Relaxed structures from a DFT study of the reaction Ge2H6(g) → Ge2H5* + H* (dissociative adsorption) at neighbouring atoms of two dimers in one row (bare Ge and bare Ge) on clean Si(001)-2×1

They can include metastable forms and reference structures, such as a clean host or a free molecule. Learned potentials proposed many of the starting structures, and made any amorphous part.

A slab (Ge4H38Si110), relaxed in r2SCAN+rVV10 with the first 64 atoms held:
152
Lattice="15.3748 0 0 0 15.3748 0 0 0 27.5" pbc="T T F"
H 1.922 0.789 6
H 5.766 0.789 6
H 9.609 0.789 6
H 13.453 0.789 6
H 1.922 3.055 6
H 5.766 3.055 6
H 9.609 3.055 6
H 13.453 3.055 6
H 1.922 4.633 6
H 5.766 4.633 6
H 9.609 4.633 6
H 13.453 4.633 6
H 1.922 6.899 6
H 5.766 6.899 6
H 9.609 6.899 6
H 13.453 6.899 6
H 1.922 8.476 6
H 5.766 8.476 6
H 9.609 8.476 6
H 13.453 8.476 6
H 1.922 10.742 6
H 5.766 10.742 6
H 9.609 10.742 6
H 13.453 10.742 6
H 1.922 12.32 6
H 5.766 12.32 6
H 9.609 12.32 6
H 13.453 12.32 6
H 1.922 14.586 6
H 5.766 14.586 6
H 9.609 14.586 6
H 13.453 14.586 6
Si 1.922 1.922 6.968
Si 5.766 1.922 6.968
Si 9.609 1.922 6.968
Si 13.453 1.922 6.968
Si 1.922 5.766 6.968
Si 5.766 5.766 6.968
Si 9.609 5.766 6.968
Si 13.453 5.766 6.968
Si 1.922 9.609 6.968
Si 5.766 9.609 6.968
Si 9.609 9.609 6.968
Si 13.453 9.609 6.968
Si 1.922 13.453 6.968
Si 5.766 13.453 6.968
Si 9.609 13.453 6.968
Si 13.453 13.453 6.968
Si 0 1.922 8.327
Si 3.844 1.922 8.327
Si 7.687 1.922 8.327
Si 11.531 1.922 8.327
Si 0 5.766 8.327
Si 3.844 5.766 8.327
Si 7.687 5.766 8.327
Si 11.531 5.766 8.327
Si 0 9.609 8.327
Si 3.844 9.609 8.327
Si 7.687 9.609 8.327
Si 11.531 9.609 8.327
Si 0 13.453 8.327
Si 3.844 13.453 8.327
Si 7.687 13.453 8.327
Si 11.531 13.453 8.327
Si 3.879 0.001 9.69
Si 7.654 -0.001 9.695
Si 11.573 -0.001 9.677
Si 15.331 0.001 9.674
Si 3.882 3.844 9.673
Si 7.646 3.844 9.675
Si 11.569 3.843 9.694
Si 15.335 3.842 9.693
Si 3.878 7.686 9.691
Si 7.656 7.689 9.695
Si 11.574 7.688 9.678
Si 15.329 7.687 9.672
Si 3.883 11.531 9.673
Si 7.646 11.53 9.675
Si 11.572 11.532 9.693
Si 15.34 11.531 9.692
Si 1.906 0.002 10.94
Si 1.932 3.843 10.942
Si 9.596 3.846 10.943
Si 1.902 7.689 10.937
Si 1.936 11.529 10.945
Si 9.599 11.531 10.94
Si 9.627 7.694 10.953
Si 9.626 15.367 10.953
Si 13.454 0.001 11.125
Si 5.762 3.84 11.118
Si 5.766 7.686 11.149
Si 13.454 7.685 11.126
Si 5.762 11.534 11.119
Si 5.763 0.001 11.151
Si 13.454 3.847 11.161
Si 13.458 11.527 11.158
Si 1.922 1.922 12.27
Si 9.608 1.922 12.269
Si 1.911 5.767 12.259
Si 9.611 5.765 12.275
Si 1.921 9.608 12.268
Si 9.615 9.622 12.278
Si 9.604 13.44 12.282
Si 1.921 13.455 12.265
Si 5.763 1.934 12.543
Si 5.761 5.749 12.536
Si 5.76 9.622 12.535
Si 5.765 13.444 12.541
Si 13.458 13.466 12.545
Si 13.455 1.909 12.551
Si 13.457 5.782 12.557
Si 13.464 9.591 12.551
Si 0.109 1.813 13.806
Si 11.425 1.813 13.8
Si 3.741 2.038 13.802
Si 7.787 2.029 13.798
Si 7.788 5.619 13.776
Si 3.723 5.659 13.759
Si 0.112 5.896 13.814
Si 11.428 5.894 13.815
Si 0.115 9.475 13.813
Si 11.441 9.489 13.814
Si 3.73 9.708 13.778
Si 7.786 9.752 13.767
Si 3.74 13.347 13.793
Si 7.778 13.343 13.808
Si 11.435 13.548 13.803
Si 0.109 13.564 13.8
Si 2.867 0.004 14.534
Si 0.981 3.855 14.526
Si 10.553 3.853 14.526
Si 0.976 11.52 14.519
Si 8.658 15.371 14.516
Ge 8.604 7.69 14.644
Si 10.574 11.518 14.552
Si 2.937 7.682 14.665
Si 8.327 3.835 15.247
Si 3.21 3.864 15.238
Si 3.199 11.527 15.227
Si 10.878 15.369 15.245
Si 0.645 -0.001 15.26
Si 0.632 7.685 15.321
Si 10.952 7.691 15.327
Ge 8.275 11.526 15.39
H 3.867 7.394 16.191
H 7.445 7.962 16.39
H 4.19 9.541 17.405
Ge 4.418 8.043 17.544
H 6.869 5.859 17.599
Ge 6.731 7.372 17.642
H 3.543 7.42 18.62
H 7.409 7.972 18.866

A slab (Ge4H38Si110), relaxed in r2SCAN+rVV10 with the first 64 atoms held:
152
Lattice="15.3748 0 0 0 15.3748 0 0 0 27.5" pbc="T T F"
H 1.922 0.789 6
H 5.766 0.789 6
H 9.609 0.789 6
H 13.453 0.789 6
H 1.922 3.055 6
H 5.766 3.055 6
H 9.609 3.055 6
H 13.453 3.055 6
H 1.922 4.633 6
H 5.766 4.633 6
H 9.609 4.633 6
H 13.453 4.633 6
H 1.922 6.899 6
H 5.766 6.899 6
H 9.609 6.899 6
H 13.453 6.899 6
H 1.922 8.476 6
H 5.766 8.476 6
H 9.609 8.476 6
H 13.453 8.476 6
H 1.922 10.742 6
H 5.766 10.742 6
H 9.609 10.742 6
H 13.453 10.742 6
H 1.922 12.32 6
H 5.766 12.32 6
H 9.609 12.32 6
H 13.453 12.32 6
H 1.922 14.586 6
H 5.766 14.586 6
H 9.609 14.586 6
H 13.453 14.586 6
Si 1.922 1.922 6.968
Si 5.766 1.922 6.968
Si 9.609 1.922 6.968
Si 13.453 1.922 6.968
Si 1.922 5.766 6.968
Si 5.766 5.766 6.968
Si 9.609 5.766 6.968
Si 13.453 5.766 6.968
Si 1.922 9.609 6.968
Si 5.766 9.609 6.968
Si 9.609 9.609 6.968
Si 13.453 9.609 6.968
Si 1.922 13.453 6.968
Si 5.766 13.453 6.968
Si 9.609 13.453 6.968
Si 13.453 13.453 6.968
Si 0 1.922 8.327
Si 3.844 1.922 8.327
Si 7.687 1.922 8.327
Si 11.531 1.922 8.327
Si 0 5.766 8.327
Si 3.844 5.766 8.327
Si 7.687 5.766 8.327
Si 11.531 5.766 8.327
Si 0 9.609 8.327
Si 3.844 9.609 8.327
Si 7.687 9.609 8.327
Si 11.531 9.609 8.327
Si 0 13.453 8.327
Si 3.844 13.453 8.327
Si 7.687 13.453 8.327
Si 11.531 13.453 8.327
Si 3.878 0.001 9.691
Si 7.654 -0.001 9.696
Si 11.574 -0.001 9.678
Si 15.333 0 9.675
Si 3.882 3.843 9.673
Si 7.646 3.844 9.674
Si 11.571 3.843 9.694
Si 15.336 3.843 9.693
Si 3.877 7.687 9.69
Si 7.656 7.689 9.694
Si 11.574 7.689 9.678
Si 15.328 7.687 9.672
Si 3.883 11.531 9.673
Si 7.646 11.53 9.674
Si 11.572 11.531 9.694
Si 15.337 11.532 9.691
Si 1.907 0 10.944
Si 1.933 3.844 10.943
Si 9.597 3.843 10.941
Si 1.901 7.687 10.936
Si 1.934 11.532 10.94
Si 9.598 11.53 10.941
Si 9.627 7.696 10.952
Si 9.626 15.367 10.953
Si 13.455 0.001 11.127
Si 5.762 3.839 11.116
Si 5.765 7.686 11.147
Si 13.454 7.686 11.128
Si 5.763 11.535 11.117
Si 5.762 0.001 11.151
Si 13.455 3.848 11.163
Si 13.457 11.527 11.159
Si 1.923 1.923 12.27
Si 9.607 1.922 12.271
Si 1.912 5.766 12.263
Si 9.617 5.764 12.268
Si 1.912 9.61 12.259
Si 9.61 9.622 12.283
Si 9.605 13.44 12.281
Si 1.925 13.452 12.27
Si 5.762 1.935 12.544
Si 5.758 5.748 12.533
Si 5.76 9.623 12.531
Si 5.763 13.443 12.542
Si 13.461 13.465 12.547
Si 13.456 1.91 12.552
Si 13.457 5.783 12.559
Si 13.462 9.592 12.554
Si 0.11 1.814 13.805
Si 11.426 1.817 13.803
Si 3.74 2.037 13.804
Si 7.784 2.034 13.8
Si 7.79 5.616 13.76
Si 3.725 5.658 13.766
Si 0.112 5.896 13.817
Si 11.427 5.895 13.818
Si 0.115 9.478 13.815
Si 11.437 9.491 13.817
Si 3.725 9.717 13.759
Si 7.779 9.752 13.775
Si 3.743 13.336 13.803
Si 7.779 13.348 13.803
Si 11.436 13.548 13.802
Si 0.112 13.559 13.805
Si 2.871 -0.001 14.535
Si 8.654 0.001 14.516
Si 0.982 3.856 14.528
Si 10.549 3.856 14.529
Si 0.987 11.518 14.526
Si 2.943 7.689 14.645
Ge 8.594 7.686 14.64
Si 10.572 11.52 14.551
Si 8.319 3.845 15.246
Si 3.21 3.861 15.246
Si 3.216 11.511 15.245
Si 10.875 15.37 15.239
Si 0.649 -0.001 15.258
Si 0.644 7.688 15.32
Si 10.94 7.693 15.327
Ge 8.274 11.535 15.389
H 3.987 7.711 16.126
H 7.311 7.54 16.301
Ge 4.368 7.69 17.674
Ge 6.779 7.843 17.735
H 7.227 9.246 18.105
H 3.81 6.374 18.189
H 3.649 8.891 18.264
H 7.368 6.797 18.668
